Compound, Space group, Theory, Result
KSmMo2O8, I-4, r2SCAN, depth of the electron polaron state below the conduction band minimum 1.59 eV; E_ST (electron) 0.67 eV; Mo-site electron polaron level below the conduction band edge 1.59 eV
glaserite-type K3YV2O8, -, r2SCAN, depth of the electron polaron state below the conduction band minimum 1.96 eV; E_ST (electron) 0.76 eV; electron polaron hopping barrier 0.31 eV
holmium bismuth oxide HoBiO3, R3c, r2SCAN, depth of the electron polaron state below the conduction band minimum 2.64 eV; E_ST (electron) 0.73 eV
RbNbB2O6, Pmn21, r2SCAN, depth of the electron polaron state below the conduction band minimum 1.37 eV; E_ST (electron) 0.38 eV; Nb-site electron polaron level below the conduction band edge 1.37 eV
mercury molybdenum oxide Hg2Mo2O7, P2/c, r2SCAN, depth of the electron polaron state below the conduction band minimum 1.01 eV; E_ST (electron) 0.33 eV; Mo-site electron polaron level below the conduction band edge 1.01 eV